Computed values

Compound & Space group & Method & Remark & Heat of formation [eV atom⁻¹] \\
\hline
AgCuF4 & P2_1/c & MS2 & doubtful: it includes the strain energy of another functional's geometry & -1.18 \\
Mg4ZnO5 & Immm & DFT-LDA & - & -2.83 \\